{"formula": "N atom adsorbed on the Al/Ni-terminated (110) surface of NiAl", "xc": "optB88-vdW//rev-vdW-DF2", "remark": "the same calculation in rev-vdW-DF2 missed its lab check", "formation energy (against NH3(g) and H2(g)) [eV]": 0.32}
{"formula": "dried amorphous SiO2, with strained, exposed Si and 1.4 free OH per nm²", "case": "Si atom (in C6H16NSi; bonded to 2 H and N, and to O of the surface) of reacted SiH3(NiPr2) (split into C6H16NSi (on O) and H (on Si)), coverage 0.69 per nm²", "xc": "HSE06 ΔSCF on r²SCAN+rVV10 geometries", "remark": "not checked against measurements; one small patch, and a learned potential made the glass; the surface is metastable, as it has a lower form; other products may be lower", "core-level Si 2p3/2 binding-energy shift (relative to Si bonded to 3 H and N in gaseous SiH3(NiPr2)) [eV]": 0.45}